First-principles data

Zn adatom on Co(0001)
functional: detailed balance with unit sticking on rev-vdW-DF2
remark: this method missed its lab check on binding energies
desorption rate constant at 200 °C, log10(k/s⁻¹): -0.8
desorption rate constant at 300 °C, log10(k/s⁻¹): 1.7
desorption rate constant at 400 °C, log10(k/s⁻¹): 3.4

amorphous Si3N4 with 4.3 NH2 and 4.3 NH per nm², (cyclopentadienyl)tris(dimethylamido)hafnium adsorbed on a full inhibitor layer of butanoic acid (bound by nPrCOOH + NH2* → C4H7O2* + NH3; 4.3 per nm²), 1.16 nm² cell, gas at 10 Pa
functional: transition-state theory on ωB97M-V//r2SCAN+rVV10
remark: not checked against measurements; one patch of a glass that a learned potential made; the slab has a lower form; with estimated vibrations
log10 θ_eq of the intact molecule at 250 °C, neglecting reactions: -6.3